Calculated properties

- Zn$_5$Zr$_4$Hf [P4/mmm]: vdW-DF density of states within about 0.2 eV of the Fermi energy 0.299 states/eV per atom
- TaMoCo6 [I4mm]: DFT (r2SCAN) density of states within about 0.2 eV of the Fermi energy 0.894 states/eV per atom
- Gd2CoAl4Sn2 [I4/mmm]: DFT (r2SCAN) density of states within about 0.2 eV of the Fermi energy 0.241 states/eV per atom, spin polarization near E$_F$ -0.74 %, maximum site-projected spin moment 6.834 Bohr magnetons
- Co$_5$VNb$_4$ [P4/mmm], same cell size and shape as Nb$_4$VRh$_5$: DFT (PBEsol) density of states within about 0.2 eV of the Fermi energy 1.216 states/eV per atom
- MnNi$_3$Y$_2$Ge$_4$ [P-4m2]: WC density of states within about 0.2 eV of the Fermi energy 0.529 states/eV per atom, spin polarization near E$_F$ 17.30 %, maximum site-projected spin moment 2.824 Bohr magnetons
- AuVZr$_2$ [P4/mmm]: SCAN density of states within about 0.2 eV of the Fermi energy 1.103 states/eV per atom, mean magnitude of the group velocity on the Fermi surface 3.219 10⁵ m/s
- Sr2Ag2MnO2Se2 [I4/mmm]: DFT (PBEsol) density of states within about 0.2 eV of the Fermi energy 0.232 states/eV per atom, spin polarization near E$_F$ -60.26 %, maximum site-projected spin moment 3.649 Bohr magnetons
- AlCu$_4$Mg$_3$ [I4/mmm]: DFT (PBEsol) density of states within about 0.2 eV of the Fermi energy 0.241 states/eV per atom